Computed values

Crystal, Symmetry, Theory, Result
HfCo2Ga5, I4/mmm, r2SCAN+SOC, orbital moment μL of Co for spins parallel to the c axis 0.016 μ_B; Co orbital magnetic moment (spin quantization axis along a) 0.013 μ_B
HfCrSi, P-62m, r2SCAN+SOC, orbital moment μL of Hf for spins parallel to the c axis -0.028 μ_B; orbital moment μL of Cr for spins parallel to the c axis -0.020 μ_B; Hf orbital magnetic moment (spin quantization axis along a) -0.028 μ_B; Cr orbital magnetic moment (spin quantization axis along a) -0.021 μ_B
AgFeS2, I-42d, r2SCAN+SOC, orbital moment μL of Fe for spins parallel to the c axis 0.034 μ_B; Fe orbital magnetic moment (spin quantization axis along a) 0.034 μ_B
Sr3FeSbO7, I4mm, r2SCAN+SOC, orbital moment μL of Fe for spins parallel to the c axis 0.018 μ_B; orbital magnetic moment of iron with spins along [110] 0.017 μ_B
Mn2CoNi2PtAl2, P-4m2, r2SCAN+SOC, orbital moment μL of Mn for spins parallel to the c axis 0.019 μ_B; orbital moment μL of Pt for spins parallel to the c axis 0.049 μ_B; orbital moment μL of Al for spins parallel to the c axis -0.003 μ_B; Mn orbital magnetic moment (spin quantization axis along a) 0.018 μ_B
ZrMnP, P-62m, r2SCAN+SOC, m_orb(Mn) for M ∥ b 0.019 μ_B; orbital moment μL of Mn for spins parallel to the c axis 0.022 μ_B
Cr2Pd9Cu, P4/mmm, r2SCAN+SOC, orbital moment μL of Cr for spins parallel to the c axis 0.023 μ_B; Cr orbital magnetic moment (spin quantization axis along a) 0.029 μ_B
Cr2Pd9Sb, P4/mmm, r2SCAN+SOC, orbital moment μL of Cr for spins parallel to the c axis 0.021 μ_B; Cr orbital magnetic moment (spin quantization axis along a) 0.021 μ_B
MnGe2F6, C2/c, r2SCAN+SOC, orbital contribution to the Mn magnetic moment with spins oriented along [1 0 0.93] 0.001 μ_B; m_orb(Mn) for M ∥ b 0.002 μ_B
Mg2Sc3VS8, R-3m, r2SCAN+SOC, orbital contribution to the V magnetic moment with spins oriented along [0.04 −0.04 1] -0.034 μ_B
MnThSe3, Cmcm, r2SCAN+SOC, orbital contribution to the Mn magnetic moment with spins oriented along [0.92 1 0] 0.012 μ_B; orbital contribution to the Mn magnetic moment with spins oriented along [1 −0.09 0] 0.012 μ_B
Co2ZnGa, P4/mmm, r2SCAN+SOC, m_orb(Co) for M ∥ b 0.054 μ_B